Calculated properties

ordered GeSe0.75S0.25 (P-1), chlorine at an interstitial site, an ordered alloy / DFT-HSE06 (remark: a lower state may be missing; this method missed its lab check) / most positive stable charge: 1 e / q_min (lowest stable charge state): -1 e
sinoite (disilicon dinitride oxide), magnesium at an interstitial site / DFT-HSE06 (remark: a lower state may be missing; the carriers may be the host's own; a further charge may be stable; this method missed its lab check) / most positive stable charge: 2 e / q_min (lowest stable charge state): 0.00 e
ordered Hf0.5Zr0.5O2 (Cmmm), lanthanum substituting for hafnium / DD-RSH-CAM (remark: a lower state may be missing; the carriers may be the host's own; a charge may not be stable; a further charge may be stable; this method missed its lab check) / most positive stable charge: 1 e
3C-SiC (F-43m), interstitial P / DFT-HSE06 (remark: a lower state may be missing; the guest may have taken a host atom's site; this method missed its lab check) / most positive stable charge: 5 e
rutile titanium(IV) oxide, antimony substituting for titanium / r²SCAN with HSE06 band edges (remark: a further charge may be stable; this method missed its lab check) / most positive stable charge: 1 e / q_min (lowest stable charge state): 0.00 e
monoclinic arsenic(III) selenide (P2_1/c), magnesium substituting for arsenic, on the 4e site with 3 Se neighbours at a mean 2.42 Å / r²SCAN+rVV10 with HSE06 band edges (remark: a charge may not be stable; a further charge may be stable; this method missed its lab check) / most positive stable charge: 3 e
wurtzite CdSe (P63mc), B on Cd's site / DD-RSH-CAM (remark: this method missed its lab check) / most positive stable charge: 1 e / q_min (lowest stable charge state): 0.00 e
MgAl2O4 spinel (Fd-3m), Fe on Al's site / DD-RSH-CAM (remark: a further charge may be stable; this method missed its lab check) / most positive stable charge: 2 e / q_min (lowest stable charge state): -1 e